Computed values

Cu2CdSiS2Se2 (P1, #1)
functional: AM05
effective mass of electrons: 0.14 m_0

Li4BaBi2 (R-3m, #166)
functional: r2SCAN meta-GGA
effective mass of electrons: 0.39 m_0

InBi3SSeTe4 (Cm)
functional: r²SCAN+D3(BJ)
effective mass of electrons: 0.28 m_0

Ag2HgSiSeTe3 (Cm, #8)
functional: r2SCAN meta-GGA
effective mass of electrons: 0.11 m_0

Y2CI2 (P-3m1, #164), two-dimensional structure, thickness of 2 layers
functional: optB86b-vdW
effective mass of electrons: 0.31 m_0

NiPt3O8 (P-3m1, #164)
functional: HSE06 hybrid DFT
remark: doubtful
effective mass of electrons: 2.05 m_0

CdSbO2Cl (P2_1/m, #11)
functional: HISS+SOC
effective mass of electrons: 0.63 m_0

MgHgS2 (Pmn2_1, #31)
functional: DFT (PBEsol)
effective mass of electrons: 0.15 m_0